| Formula | Space group | Theory | Result |
|---|---|---|---|
| orthorhombic Cu2TiTe3 | Pmmn | HSE06 | theoretical Eg^dir 1.09 eV |
| Be3SiAs2Po2 | P-4m2 | HSE06 | theoretical Eg^dir 1.01 eV |
| orthorhombic Ca2Sb2O7 | Imma | HSE06 | theoretical Eg^dir 4.16 eV; theoretical density 5.19 g/cm^3; formation energy with respect to competing phases -70 meV/atom |
| monoclinic BAs3O6 | P21 | r²SCAN | theoretical Eg^dir 4.73 eV |